DFT results

Within LDA, cubic Li4HF3 (Pm-3m) ([111] axis strained by +1.5%, remaining dimensions unchanged) is found to have a hole mass (harmonic mean over directions) of 1.838 m_e, an energy relative to the unstrained cell of 0.195 meV/atom and a uniaxial stress, positive in tension of 2.282 GPa.

orthorhombic ordered Ga0.5In0.5As (Pmc21) was studied in HSE06, where its energy of formation equals -0.40 eV per atom.